When a Si atom (in C3H9O2Si; bonded to 2 O and C, and to O of the surface) of the adsorbed product of the step O-H* + SiMe(OMe)3 → O-SiMe(OMe)2* + MeOH on α-cristobalite SiO2(101) with 4.9 single silanols per nm² (coverage 0.61 per nm²) is calculated with r2SCAN ΔSCF on r2SCAN+rVV10 geometries (remark: not checked against measurements; the product may have lower forms), the core-level Si 2p3/2 binding-energy shift (relative to Si bonded to 3 O and C in gaseous SiMe(OMe)3) is 0.85 eV, the initial-state part of the Si 2p3/2 shift (relative to Si bonded to 3 O and C in gaseous SiMe(OMe)3) is 1.47 eV and the final-state (screening) part of the Si 2p3/2 shift (relative to Si bonded to 3 O and C in gaseous SiMe(OMe)3) is -0.62 eV.